Computed values

compound  case  method  remark  result
perovskite cell of 4 SrTiO3 units with 1 of its titanium atoms replaced by zirconium  (001) film at +2% biaxial strain, space group P1, pseudocubic axes a ≤ b  PBEsol on r2SCAN+rVV10 geometries  not checked against measurements; for one orientation of the dopants  mean Born effective charge of Sr along a 2.56 e; mean Born effective charge of Sr along b 2.57 e; mean Born effective charge of Sr along c 2.49 e; mean Born effective charge of Zr along a 6.39 e; mean Born effective charge of Zr along b 6.39 e; mean Born effective charge of Zr along c 6.51 e
(111) SrO/BaO superlattice in the rock-salt structure  2 and 1 cation planes in turn, stress-free, space group P-3m1, pseudocubic axes a ≤ b ≤ c  PBEsol on r2SCAN+rVV10 geometries  not checked against measurements  mean Born effective charge of Sr along a 2.48 e; mean Born effective charge of Sr along b 2.48 e; mean Born effective charge of Sr along c 2.48 e; mean Born effective charge of Ba along a 2.73 e; mean Born effective charge of Ba along b 2.73 e; mean Born effective charge of Ba along c 2.73 e
perovskite cell of 8 SrTiO3 units with 7 of its titanium atoms replaced by zirconium  one quasi-random cell, stress-free, space group P-1, pseudocubic axes a ≤ b ≤ c  PBEsol on r2SCAN+rVV10 geometries  not checked against measurements  mean Born effective charge of Sr along a 2.47 e; mean Born effective charge of Sr along b 2.51 e; mean Born effective charge of Sr along c 2.52 e; mean Born effective charge of Zr along a 6.04 e; mean Born effective charge of Zr along b 6.03 e; mean Born effective charge of Zr along c 6.03 e